DFT results

PBE gives Co-site Ni in Co₂Cu₃ in R3̄m (doped with 12.5% nickel) a cell length a of 2.512 Å, a c lattice constant of 31.63 Å, an average bond length at the dopant site (12 nearest neighbors) of 2.530 Å and a relative change in volume per atom of -0.131 %.
PBE gives Y-site Zr in YAlO₃ in Imma (1/8 substitution) (remark: doubtful: it includes the strain energy of another functional's geometry) a ΔE_sub of 2.9 eV.